DFT results

## InMe3 on the adsorbate-free W(110) surface, coverage 0.88 per nm², reacted: split into InCH3 (on W) and 2 × CH3 (on W), 2 In-C bonds opened
rev-vdW-DF2 results
remark: the same calculation in r2SCAN+rVV10 missed its lab check
reactive adsorption energy E_ads vs. gas-phase adsorbate (more negative = stronger binding): -4.13 eV

## HNEt2 adsorbed on α-cristobalite SiO2(101) with 4.9 single silanols per nm², coverage 0.61 per nm², reacted: C4H12N (with H from the surface, unbound)
RPBE-D3//r2SCAN+rVV10 results
remark: the same calculation in r2SCAN+rVV10 missed its lab check; other products may be lower
reactive adsorption energy E_ads vs. gas-phase adsorbate (more negative = stronger binding): -1.04 eV

## CF2 adsorbed on bare monoclinic HfO2(-111), coverage 0.76 per nm², reacted: split into CF (on Hf and O) and F (on Hf), 1 C-F bond opened
r2SCAN+rVV10 results
remark: not checked against measurements; other products may be lower
reactive adsorption energy E_ads vs. gas-phase adsorbate (more negative = stronger binding): -3.41 eV

## CH2 adsorbate on dimerized Si0.5Ge0.5(100), 2×1 reconstruction, every dimer atom carrying exactly one H, coverage 0.82 per nm², reacted: CH3 (with H from the surface, on Si)
ωB97M-V//r2SCAN+rVV10 results
remark: not checked against measurements; one random arrangement of the alloy; other products may be lower
reactive adsorption energy E_ads vs. gas-phase adsorbate (more negative = stronger binding): -5.03 eV